Computed values

r²SCAN predicts that Hf3ZrCN3 (Immm) has a lattice parameter a of 4.566 Å, a lattice parameter b of 4.567 Å, a cell length c of 9.167 Å, a theoretical density of 11.83 g/cm3 and an average nearest-neighbor distance ⟨d_NN⟩ of 2.259 Å.

vdW-DF gives elemental selenium (C2/m) a lowest zone-center optical phonon frequency (negative if imaginary) of -40.77 cm^-1.

r²SCAN predicts that GeTiO4 (P2/c) has a Hill shear modulus of 121.4 GPa, a VRH Young's modulus of 313.0 GPa, a Poisson's ratio (Voigt–Reuss–Hill average) of 0.289, a longitudinal wave speed c_L in a polycrystal of 8.828 km s⁻¹ and a polycrystalline shear wave velocity of 4.811 km s⁻¹.

PET-MAD-S 1.6+D3(BJ) (machine-learned potential) predicts that B4N3P (Cm) has a Hill shear modulus of 257.6 GPa, a VRH Young's modulus of 591.5 GPa, a Poisson's ratio (Voigt–Reuss–Hill average) of 0.148, a Vickers hardness predicted by an empirical model of 38.90 GPa, a longitudinal wave speed c_L in a polycrystal of 13.66 km s⁻¹ and a polycrystalline shear wave velocity of 8.782 km s⁻¹.